Q: What does r²SCAN+rVV10 give for the etch step Cl2(g) → Cl (held as an anion, near the surface but with no covalent bond to it) + Cl (on the site's own Si and its neighbour Ge), with the surface's Si-Ge parted (the first reaction of Cl2 near the Si-Ge back bond of (*Ge)2(*GeCl)SiCl; Ge in place of three of the site's Si neighbours) on Si(100)-(2×1), with one Cl on each dimer atom (1.18 nm² cell)?
A: The Cl-Cl distance at the transition state (a bond that the reaction breaks) is 2.11 Å.

Task: estimate the PBEsol ΔSCF on r²SCAN geometries result for Mg on Ga's site next to O on As's site in zinc-blende GaAs in F-43m (charge 0, atom: As with 3 Ga at 2.42 to 2.43 Å and 1 Mg at 2.60 Å, 2.6 Å from the defect) (remark: such values missed their lab check; one k-point can split like atoms by about 0.3 eV).
Answer: core-level As 3d binding-energy shift (relative to the perfect crystal) -0.45 eV

Q: What does r²SCAN + Boltzmann transport with a constant relaxation time give for P₂V in C2/m, No. 12 (r2SCAN-relaxed structure, b < c < a) (remark: this method missed its lab check on Hall coefficients for a constant mean free path; a component's sign depends on the scattering that is assumed)?
A: The ordinary weak-field Hall coefficient at 295 K (negative if electron-like) (averaged over directions) is -52.7 ×10⁻¹⁰ m³/C.

Q: What does BEEF-vdW on rescaled rev-vdW-DF2 geometries give for substitutional Sc at the Ru site 2.2 Å below the Ru/Si-terminated (110) surface of CsCl-type RuSi (remark: the same calculation in rev-vdW-DF2 missed its lab check on pure metals)?
A: The substitution energy (Sc taken from solid Sc, Ru returned to solid Ru) is 0.74 eV and the segregation energy (from the like site 4.2 Å deep, negative if this site is favored) is -0.61 eV.

Task: estimate the r2SCAN result for a Ga atom (bonded to 4 O; 3.88 Å from the defect) at interstitial H (charge -1; as H on metal; nearest metals Ga at 1.5 Å, Ga at 2.6 Å, Ga at 2.7 Å, In at 2.8 Å and Ga at 3.1 Å) in a-In-Ga-O (cation ratio In:Ga = 1:5) (remark: such values missed their lab check; a learned potential made the glass; usually not the lowest form at this charge; includes a lasting rearrangement of the glass).
Answer: quadrupole coupling C_Q of ⁷¹Ga -16.7 MHz and field-gradient asymmetry η 0.40

Task: estimate the HSE06 result for interstitial H in amorphous In-Si oxide (In:Si = 5:1) (155-atom sample no. 6, Fermi level at the conduction band minimum, against ½H2) (remark: a learned potential made the glass; not checked against measurements).
Answer: formation energy at the most stable site (charge +1) -1.54 eV and formation energy at the most stable site (charge -1, counting only the hydride at -1) 0.71 eV

Task: estimate the optB86b-vdW on r²SCAN geometries result for Osᵢ in Mo₂N in I4₁/amd, No. 141 (remark: not checked against measurements; the host's order may not be its lowest; the perfect host can distort, which makes this less sure; a lower, disordered structure isn't counted).
Answer: solution energy (against bulk Os) 6.11 eV

Task: estimate the rev-vdW-DF2 result for the reaction Cu(hfac)(vtms)* → Cu(CF3C(O)CC(CF3)O)(vtms)* + H* on Al/Cu-terminated η2-CuAl(001) (axes b < c < a) (hfac: hexafluoroacetylacetonate, vtms: vinyltrimethylsilane, SiC5H12) (remark: this method puts whole depositions too far uphill).
Answer: reaction energy (each species adsorbed separately) 1.06 eV

Q: What does LAK on r²SCAN geometries give for an O atom (bonded to 3 In and 1 Ga; to 2 In and 1 Ga without the defect; 3.30 Å from the defect) at an O vacancy with one H 2.1 Å away (charge -1; as H on metal; the missing O was bonded to 2 In and 1 Ga; the metals nearest to the vacant site are Ga at 1.6 Å, In at 2.0 Å, In at 2.2 Å, In at 3.7 Å and Ga at 3.7 Å) in a-In-Ga-O (cation ratio In:Ga = 1:1) (remark: such values missed their lab check; a learned potential made the glass; it may ionize in a larger cell; metals trap two of the electrons, and in HSE06 such forms are almost never as stable as charge +1)?
A: The quadrupole coupling C_Q of ¹⁷O is 3.80 MHz.

Task: estimate the r2SCAN result for C substituting for Si at the coincidence interface of C54 TiSi2(001) with Si-terminated 3C-SiC(111) (one solute atom per 0.59 nm², matched at 3:7 surface cells, rotated by 10.7°, SiC strained by 1.6% and 1%, with a the shortest axis and c the longest) (remark: not checked against measurements; an idealized interface, with no sites tried inside the SiC; the solute relaxes over 1 Å off that site).
Answer: segregation energy from its most stable form, off the lattice sites beside an empty Si site, in bulk TiSi2 (negative if bound) (most stable site) -2.66 eV

Task: estimate the optB88-vdW//rev-vdW-DF2 result for N₂O(ads) → NO(ads) + N(ads) on Me-amd-precovered (3.1 nm⁻²) Ru(0001) (1.59 nm² cell, Me-amd: N,N'-dimethylacetamidinate) (remark: the same calculation in rev-vdW-DF2 missed its lab check on clean surfaces' barriers; the layer rearranges into a higher form than its reference, and a lower one may exist).
Answer: reverse activation barrier from the separately adsorbed products 2.42 eV

Q: What does r2SCAN give for a Zn atom (bonded to 4 O at 1.90 to 2.04 Å) in a-Ga-Zn-O (cation ratio Ga:Zn = 1:2) (defect-free quenched configuration #3) (remark: such values missed their lab check; a learned potential made the glass)?
A: The quadrupole coupling C_Q of ⁶⁷Zn is -14.7 MHz and the field-gradient asymmetry η is 0.61.

Task: estimate the B2GP-PLYP-D3(BJ)//ωB97X-D3(BJ) result for the gas-phase dissociative ionization e⁻ + HfF(NMe2)2 → HfF(NMe2) + NMe2⁺ (rearranged) + 2 e⁻ (remark: not checked against measurements).
Answer: thermochemical threshold energy at 0 K 9.60 eV

Task: estimate the r2SCAN result for Hf on Ti's site in TiN in Fm-3m.
Answer: Bader charge of Hf 2.17 e, magnetic moment of Hf 0 μB, relaxation volume 5.0 Å³ and shortest Hf-N distance 2.16 Å

Q: What does PBEsol on r²SCAN geometries give for bismuth replacing iridium in tetragonal IrO₂ in P4₂/mnm, No. 136 (remark: not checked against measurements)?
A: The solution energy (against bulk Bi and bulk Ir) is 0.82 eV.

Q: What does r²SCAN ΔSCF give for Si_{C}–B_{C} in C in Fd3̄m, No. 227 (charge +1, atom: C with 1 B at 1.53 Å and 3 C at 1.53 to 1.61 Å, 1.5 Å from the defect) (remark: such values missed their lab check; one k-point can split like atoms by about 0.3 eV)?
A: The initial-state part of the C 1s shift (relative to the perfect crystal) is 0.64 eV.

Task: estimate the r²SCAN+rVV10 result for t-phase ZrO₂ (space group P42/nmc) with 6.25 cation% Sn (lattice-matched to the polar phase's (001) plane under -2% biaxial strain, own minimum-energy orientation, cation disorder from a single Zr₃₀Sn₂O₆₄ SQS) (remark: not checked against measurements).
Answer: mean optical permittivity 5.05

Task: estimate the r²SCAN on HSE06 geometries result for F on O's site next to Fe on Ga's site in β-Ga2O3 in C2/m (charge +1, spin 5/2, on the O site with 3 Ga at a mean 1.91 Å and the Ga site with 6 O at a mean 2.00 Å, about C1 symmetry).
Answer: net spin on all the F atoms 0.04 electrons, net spin on all the Fe atoms 4.20 electrons, net spin on all the Ga atoms 0.04 electrons and net spin on all the O atoms 0.72 electrons

Q: What does LAK on r²SCAN geometries give for an O atom (of a hydroxyl; neighbours In at 2.08 Å (which has 5 O), In at 2.32 Å (6 O), In at 2.39 Å (6 O); H at 1.013 Å; 1.01 Å from the defect) at interstitial H (charge +1; as a hydroxyl; nearest metals Zn at 2.5 Å, In at 2.6 Å, In at 2.6 Å, In at 2.7 Å and In at 3.1 Å) in a-In-Zn-O (cation ratio In:Zn = 1:1) (remark: such values missed their lab check; a learned potential made the glass; includes a lasting rearrangement of the glass)?
A: The quadrupole coupling C_Q of ¹⁷O is 3.76 MHz and the field-gradient asymmetry η is 0.79.

Task: estimate the r2SCAN result for an O atom (bonded to 1 Ga and 3 Zn; to 1 Ga and 2 Zn without the defect; 2.87 Å from the defect) at interstitial H (charge -1; as H on metal; nearest metals Ga at 1.6 Å, Zn at 1.8 Å, Ga at 2.9 Å, Ga at 3.2 Å and Zn at 3.2 Å) in amorphous Ga-Zn oxide (Ga:Zn = 2:1) (remark: not checked against measurements; a learned potential made the glass; usually not the lowest form at this charge; without the cell's charged background, about 0.2 eV higher per unit of positive charge; with the core hole its sign may differ).
Answer: initial-state O 1s binding-energy shift (relative to its element's mean in the defect-free film) -0.33 eV and initial-state O 1s binding-energy shift (relative to the same atom without the defect) 0.20 eV

Q: What does ωB97X-D3(BJ) give for gaseous WO2(OtBu)2⁺ (doublet, cation of: bis(tert-butoxo)dioxotungsten)?
A: The highest Hirshfeld spin population on one lone O on the central W is 0.88 and the Hirshfeld spin population on each tert-butoxo ligand is 0.00.

Q: What does r2SCAN give for the substitutional Mn-Mn pair on Cu sites in Cu in Fm3̄m, No. 225 (108 atoms in the defect-free supercell)?
A: The Mn-Mn distance (in the most stable configuration found) is 3.55 Å.

Q: What does HSE06 give for tetragonal (P42/nmc) ZrO2 with Na on 6.25% of the cation sites and compensating vacancies on 4.69% of the O sites (stress-free, one quasi-random Zr30Na2O61 cell) (remark: not checked against measurements; the tetragonal cell is distorted, and is tetragonal only on average)?
A: The mean optical permittivity is 4.52.

Task: estimate the r²SCAN+rVV10 result for O₂ on GaN(0001) with 0.75 F per top Ga atom (associative (non-dissociative) adsorption at 0.95 nm⁻²) (remark: the slab has an unscreened polarization field).
Answer: net Bader charge on the adsorbate 0.01 e, vacuum level shift on adsorption -0.55 eV and magnitude of the adsorbate's Hirshfeld spin moment 1.93 μB

Q: What does r2SCAN give for a Ga atom (bonded to 5 O; 3.85 Å from the defect) at an O vacancy (charge +2; the missing O was bonded to 2 In and 1 Ga; nearest metals Ga at 2.1 Å, In at 2.2 Å, In at 2.4 Å, Ga at 2.9 Å and Ga at 3.4 Å) in a-In-Ga-O (cation ratio In:Ga = 1:2) (remark: not checked against measurements; a learned potential made the glass; without the cell's charged background, about 0.2 eV higher per unit of positive charge; with the core hole its sign may differ)?
A: The initial-state Ga 1s binding-energy shift (relative to its element's mean in the defect-free film) is -0.07 eV and the initial-state Ga 1s binding-energy shift (relative to the same atom without the defect) is 0.09 eV.

Q: What does LAK with a full core hole on r²SCAN geometries give for an O atom (of a hydroxyl; neighbours Ga at 2.04 Å (which has 5 O), In at 2.22 Å (6 O), In at 2.41 Å (6 O); H at 0.972 Å; 0.97 Å from the defect) at interstitial H (charge +1; as a hydroxyl; nearest metals Ga at 2.5 Å, In at 2.6 Å, In at 2.8 Å, In at 3.1 Å and In at 3.3 Å) in a-In–Ga–Zn–O with cation ratio In:Ga:Zn = 3:2:1 (smeared by 1 eV, energy axis anchored to the peak position measured for ZnO) (remark: not checked against measurements; a learned potential made the glass)?
A: The peak cross-section of the O K-edge absorption (1st of 3 peaks) is 1.44 Mb, the peak cross-section of the O K-edge absorption (2nd of 3 peaks) is 0.80 Mb and the peak cross-section of the O K-edge absorption (3rd of 3 peaks) is 0.69 Mb.

Q: What does PBEsol on HSE06 geometries give for Ni_{Al} in wurtzite AlN in P6₃mc, No. 186 (charge 0, spin 3/2, about C3v symmetry, nucleus: Al with 4 N at 1.88 to 1.90 Å, 3.08 Å from the atom with the most spin, mean of 3 alike)?
A: The quadrupole coupling eQVzz/h of ²⁷Al is 2.18 MHz and the net spin on the atom (in its Voronoi cell) is 0.008 electrons.

Task: estimate the LDA on r²SCAN+rVV10 geometries result for a wurtzite Al₀.₈₆Sc₀.₁₄N(0001) film sandwiched between Nb-terminated NbN(111) electrodes under short-circuit conditions (8-cation-plane alloy slab with ordered zigzag chains of the minor cation, NbN in the NaCl structure epitaxially strained to the slab, atomically abrupt contacts, no domain walls) (remark: the same calculation in r2SCAN+rVV10 missed its lab check; includes any change in the interface's bonding).
Answer: change in the electron barrier on polarization switching (pointing away from the electrode minus toward it) -0.89 eV

Q: What does B3LYP-D4/C-PCM give for HF₂⁻ attack on Zn(OH)(H₂O)₂–OSn(OH)₃ with Zn–O bond rupture in water (molecular model of indium, gallium, zinc or tin oxides such as IGZO or ITO) (1 M etchant, 3 more waters treated explicitly, bond from the metal to the incoming group forms first) (remark: this method missed its lab check; the metal has fewer neighbors than in many solids, so may react far more easily than its film; the metal may hold too few waters; ωB97M-V's barriers on metals are below measured ones; forms with a further bridge, which can be much lower, were left out)?
A: The Gibbs energy rise at 25 °C (between the two points that set ωB97M-V's barrier) is 35.2 kJ/mol.

Q: What does HSE06 give for O_i near the SiO₂/4H-SiC(0001) and (000-1) interfaces (structure model 3) (interface 1 of SiO₂ on Si-face 4H-SiC (0001), 4.6 Å into the 4H-SiC, coordinated by 1 C and 1 Si in charge state 0 and by 3 Si in charge state -2) (remark: one site in one model; this method missed its lab check; includes rebonding)?
A: The mass-weighted displacement ΔQ between the charge states (0/-2) is 7.6 amu^½ Å.

Q: What does ωB97M-V/C-PCM//B3LYP-D4 give for the aqueous cleavage of the Si-O bond of Si(OH)3-OAs(OH)2 (a cluster model of arsenic-doped oxide) by HO2⁻ (keeping its O-O bond) (explicit solvation by 3 further H2O, 1 mol dm⁻³ etchant, by an associative mechanism) (remark: this method missed its lab check)?
A: The Gibbs energy barrier at 25 °C (largest rise from the reactants or any minimum reached first) is 40.6 kJ/mol and the log10 of the Eyring rate per bond in s⁻¹ (25 °C, 1 mol/L of etchant) is 5.7.

Q: What does r2SCAN give for Agᵢ in cubic O₃Sc₂ (in the lowest-energy configuration along its migration path) (remark: a rival form or path lies close; not checked against measurements)?
A: The lowest principal value of the elastic dipole (positive if it expands the crystal) (charge +1, Fermi level at the valence band top) is 13.7 eV, the middle principal value of the elastic dipole (positive if it expands the crystal) (charge +1, Fermi level at the valence band top) is 17.6 eV and the highest principal value of the elastic dipole (positive if it expands the crystal) (charge +1, Fermi level at the valence band top) is 17.6 eV.